HISS run on Zn₃AgIr₂ (Cmmm) finished: softest optical mode frequency at q = 0 (negative if unstable) = 67.55 1/cm